First-principles data

MgZn2S3 (Cmc21), interstitial Al by r²SCAN, against HSE06's band edges => donor level below the CBM 0.81 eV, acceptor level position above E_v 3.05 eV, depth ΔE of the deepest defect level from the closer of E_c and E_v 1.69 eV
MgCd2Te3 (Cc, No. 9), C interstitial defect by r²SCAN+rVV10, against HSE06's band edges => donor level below the CBM 1.53 eV, acceptor level position above E_v 1.85 eV, depth ΔE of the deepest defect level from the closer of E_c and E_v 0.62 eV
Mg2HgTe3 (Cc, No. 9), Be interstitial defect by r²SCAN+rVV10, against HSE06's band edges => donor level below the CBM 1.01 eV, depth ΔE of the deepest defect level from the closer of E_c and E_v 1.01 eV
protoenstatite (magnesium metasilicate), Co interstitial defect by r²SCAN, against HSE06's band edges => donor level below the CBM 1.50 eV, acceptor level position above E_v 5.13 eV, depth ΔE of the deepest defect level from the closer of E_c and E_v 2.75 eV
24R-silicon carbide (R3m, No. 160), Ni on the Si site by r²SCAN, against HSE06's band edges => donor level below the CBM 1.81 eV, acceptor level position above E_v 1.29 eV, depth ΔE of the deepest defect level from the closer of E_c and E_v 1.29 eV, defect emission peak energy 1.04 eV, classical carrier capture barrier ΔE_b 0.97 eV
Cu2CdSnSe3S (Cm), interstitial Li by a hydrogen-like model (on r²SCAN's band mass) (remark: a hydrogen-like estimate) => donor level below the CBM 0.01 eV, depth ΔE of the deepest defect level from the closer of E_c and E_v 0.01 eV
Ba2Bi2O5 (P21/c, No. 14), Cl interstitial defect by r²SCAN, against HSE06's band edges => donor level below the CBM 1.60 eV, acceptor level position above E_v 1.48 eV, depth ΔE of the deepest defect level from the closer of E_c and E_v 1.45 eV
HgZn3S4 (Pmn21, No. 31), As on the S site by r²SCAN, against HSE06's band edges => donor level below the CBM 1.97 eV, acceptor level position above E_v 0.82 eV, depth ΔE of the deepest defect level from the closer of E_c and E_v 0.82 eV
dolomite-type SrSn(BO3)2, Te interstitial defect by r²SCAN, against HSE06's band edges => donor level below the CBM 3.17 eV, acceptor level position above E_v 3.66 eV, depth ΔE of the deepest defect level from the closer of E_c and E_v 2.60 eV
Ca2Bi10O17 (P1, No. 1), F interstitial defect by r²SCAN+rVV10, against HSE06's band edges => donor level below the CBM 2.34 eV, acceptor level position above E_v 1.14 eV, depth ΔE of the deepest defect level from the closer of E_c and E_v 1.14 eV
Li2TaNbO6 (R3, No. 146), Ti on the Ta site by r²SCAN, against HSE06's band edges => donor level below the CBM 3.88 eV, acceptor level position above E_v 1.22 eV, depth ΔE of the deepest defect level from the closer of E_c and E_v 1.22 eV, defect emission peak energy 2.83 eV, classical carrier capture barrier ΔE_b 1.62 eV
In7Te10 (R32), Mg on In's site by r²SCAN+rVV10, against HSE06's band edges => donor level below the CBM 1.18 eV, acceptor level position above E_v 0.54 eV, depth ΔE of the deepest defect level from the closer of E_c and E_v 0.54 eV